r2SCAN predicts that Ca5Ge5Si2 [No. 12] has a nearest neighbours (Ge–Si) of 2.36 Å, a nearest neighbours (Ge–Ge) of 2.83 Å and a nearest neighbours (Ca–Ge) of 3.02 Å.
r2SCAN predicts that InRh6Sc5 [No. 65] has a nearest neighbours (Sc–Rh) of 2.75 Å and a nearest neighbours (Rh–In) of 2.80 Å.
r2SCAN+rVV10 gives C16H22Br6F2N2Sn [No. 2] a nearest neighbours (N–H) of 1.03 Å, a nearest neighbours (H–C) of 1.08 Å, a nearest neighbours (C–F) of 1.35 Å, a nearest neighbours (C–C) of 1.38 Å, a nearest neighbours (H–Br) of 2.47 Å and a nearest neighbours (Sn–Br) of 2.61 Å.
r2SCAN gives LaZrNi2Ge2 [P-3m1] a nearest neighbours (Ni–Ge) of 2.43 Å, a nearest neighbours (Zr–Ni) of 2.73 Å and a nearest neighbours (La–Ge) of 3.20 Å.
r2SCAN+U+rVV10 gives Mn2CuPbCl8 [No. 65] a nearest neighbours (Cu–Cl) of 2.33 Å, a nearest neighbours (Mn–Cl) of 2.49 Å and a nearest neighbours (Pb–Cl) of 2.81 Å.
r2SCAN predicts that CrCoNaSe3 [No. 11] has a nearest neighbours (Co–Se) of 2.36 Å, a nearest neighbours (Cr–Se) of 2.54 Å and a nearest neighbours (Na–Se) of 2.98 Å.
r2SCAN predicts that Sr3CaCu4O8 [Pmmm] has a nearest neighbours (Cu–O) of 1.90 Å, a nearest neighbours (Ca–O) of 2.50 Å and a nearest neighbours (Sr–O) of 2.58 Å.
r2SCAN gives Li4Si2H [No. 65] a nearest neighbours (Li–H) of 1.87 Å and a nearest neighbours (Si–Si) of 2.39 Å.
r2SCAN gives RuMnV [No. 107] a nearest neighbours (V–Ru) of 2.52 Å and a nearest neighbours (V–Mn) of 2.63 Å.
r2SCAN predicts that PaGdBa2O6 [No. 12] has a nearest neighbours (Pa–O) of 2.18 Å, a nearest neighbours (Gd–O) of 2.30 Å and a nearest neighbours (Ba–O) of 2.67 Å.
r2SCAN gives Sc6PtSe2 [P-62m] a nearest neighbours (Sc–Pt) of 2.67 Å and a nearest neighbours (Sc–Se) of 2.84 Å.
r2SCAN predicts that Cu6PtPd5 [No. 65] has a nearest neighbours (Pd–Cu) of 2.58 Å and a nearest neighbours (Pt–Cu) of 2.58 Å.